Computed values

Formula & Symmetry & Theory & Result \\
\hline
orthorhombic Ca₃Au₃In & Pnma & DFT-r2SCAN & electrons per atom (filled shells, Au 5d) 9.8; band centre from the Fermi level (filled shells, Au 5d) -4.80 eV; electrons per atom (filled shells, In 5s) 1.6; band centre from the Fermi level (filled shells, In 5s) -5.55 eV; electrons per atom (filled shells, In 5p) 3.0; band centre from the Fermi level (filled shells, In 5p) -2.21 eV \\
orthorhombic RhAuGa₄ & Imma & DFT-r2SCAN & electrons per atom (filled shells, Rh 4d) 8.4; band centre from the Fermi level (filled shells, Rh 4d) -2.90 eV; electrons per atom (filled shells, Au 5d) 9.5; band centre from the Fermi level (filled shells, Au 5d) -5.61 eV; electrons per atom (filled shells, Ga 4s) 1.1; band centre from the Fermi level (filled shells, Ga 4s) -6.68 eV \\
tetragonal LaNiAgGe₂ & I-4m2 & DFT-r2SCAN & electrons per atom (filled shells, La 5d) 2.2; band centre from the Fermi level (filled shells, La 5d) -2.49 eV; electrons per atom (filled shells, La 4f) 0.2; band centre from the Fermi level (filled shells, La 4f) -1.84 eV; electrons per atom (filled shells, Ni 3d) 8.9; band centre from the Fermi level (filled shells, Ni 3d) -1.46 eV \\
monoclinic Rh₂Ir₃Cu & C2/c & DFT-r2SCAN & electrons per atom (filled shells, Rh 4d) 8.2; band centre from the Fermi level (filled shells, Rh 4d) -3.13 eV; electrons per atom (filled shells, Ir 5d) 7.8; band centre from the Fermi level (filled shells, Ir 5d) -3.72 eV; electrons per atom (filled shells, Cu 3d) 9.7; band centre from the Fermi level (filled shells, Cu 3d) -2.78 eV \\
CsTe3Se & P-1 & r2SCAN+rVV10 & electrons per atom (filled shells, Cs 5p) 6.0; band centre from the valence band top (filled shells, Cs 5p) -8.46 eV; electrons per atom (filled shells, Te 5s) 1.9; band centre from the valence band top (filled shells, Te 5s) -10.88 eV; electrons per atom (filled shells, Te 5p) 4.1; band centre from the valence band top (filled shells, Te 5p) -2.51 eV \\
orthorhombic Ca₂Pd₃As₃ & Immm & DFT-r2SCAN & electrons per atom (filled shells, Pd 4d) 9.3; band centre from the Fermi level (filled shells, Pd 4d) -3.24 eV; electrons per atom (filled shells, As 4s) 1.7; band centre from the Fermi level (filled shells, As 4s) -11.55 eV; electrons per atom (filled shells, As 4p) 4.0; band centre from the Fermi level (filled shells, As 4p) -3.67 eV \\
tetragonal Ca₂Rh₄InSn₃ & P-4m2 & DFT-r2SCAN & electrons per atom (filled shells, Sn 5s) 1.4; band centre from the Fermi level (filled shells, Sn 5s) -7.95 eV; electrons per atom (filled shells, Sn 5p) 2.8; band centre from the Fermi level (filled shells, Sn 5p) -3.17 eV \\
hexagonal Hf₄AuInN₂ & P-6m2 & DFT-r2SCAN & electrons per atom (filled shells, In 5p) 2.2; band centre from the Fermi level (filled shells, In 5p) -3.02 eV; electrons per atom (filled shells, N 2p) 4.0; band centre from the Fermi level (filled shells, N 2p) -5.77 eV \\
LaPd2Si2 & I4/mmm & DFT-r2SCAN & electrons per atom (filled shells, Si 3p) 2.9; band centre from the Fermi level (filled shells, Si 3p) -3.25 eV \\
monoclinic ZnH₂P₂O₇ & C2/c & DFT-r2SCAN & electrons per atom (filled shells, O 2p) 5.1; band centre from the valence band top (filled shells, O 2p) -2.83 eV \\
Ti4PdZn5 & P4/mmm & DFT-r2SCAN & electrons per atom (filled shells, Ti 3d) 3.2; band centre from the Fermi level (filled shells, Ti 3d) -1.54 eV; electrons per atom (filled shells, Pd 4d) 9.6; band centre from the Fermi level (filled shells, Pd 4d) -3.26 eV; electrons per atom (filled shells, Zn 3d) 9.9; band centre from the Fermi level (filled shells, Zn 3d) -7.43 eV \\
cubic Co₃MnTe₄ & P-43m & DFT-r2SCAN & electrons per atom (filled shells, Te 5p) 4.6; band centre from the Fermi level (filled shells, Te 5p) -3.12 eV \\